First-principles data

Q: What does PBEsol ΔSCF on r²SCAN+rVV10 geometries give for an N atom (bonded to 2 C and In, and to Ga of the surface) of intact adsorbed In(NMe2)3 on bare a-InGaZnO4 (coverage 0.86 per nm²) (remark: not checked against measurements; one small patch, and a learned potential made the glass)?
A: The core-level N 1s binding-energy shift (relative to N bonded to 2 C and In in gaseous In(NMe2)3) is 0.89 eV.

Q: What does r²SCAN ΔSCF on r²SCAN+rVV10 geometries give for an N atom (bonded to 2 C and Al; accepting an H bond from O) of intact adsorbed Al(NMe2)3 on amorphous SiO2 surface at a coverage of 4.1 OH per nm² (coverage 0.69 per nm²) (remark: not checked against measurements; one small patch, and a learned potential made the glass; the surface is metastable, as it has a lower form; at best metastable, as a reacted form is lower)?
A: The shift in nitrogen 1s binding energy from that of N bonded to 2 C and Al in vapor-phase tris(dimethylamino)aluminum (TDMAA) is 0.58 eV, the initial-state part of the N 1s shift (relative to N bonded to 2 C and Al in gaseous Al(NMe2)3) is 1.23 eV and the final-state (screening) part of the N 1s shift (relative to N bonded to 2 C and Al in gaseous Al(NMe2)3) is -0.65 eV.

Task: estimate the r²SCAN ΔSCF result for interstitial N next to interstitial N in wurtzite AlN in P63mc (charge 0, atom: N with 4 Al at 1.79 to 1.97 Å, 2.4 Å from the defect) (remark: such values missed their lab check).
Answer: change in nitrogen 1s binding energy from its perfect-crystal value -0.56 eV, N 1s initial-state CLS vs. defect-free bulk -0.57 eV and final-state term of the N 1s CLS (referenced to the defect-free bulk) 0.01 eV

Task: estimate the PBEsol ΔSCF on r²SCAN+rVV10 geometries result for an N atom (bonded to 2 C and Hf) of intact adsorbed HfCp(NMe2)3 on clean monoclinic ZrO2(-111) slab (coverage 0.75 per nm²) (remark: not checked against measurements).
Answer: BE(N 1s) − BE(N 1s of N bound to 2 C and one Hf in gas-phase HfCp(NMe2)3) -0.47 eV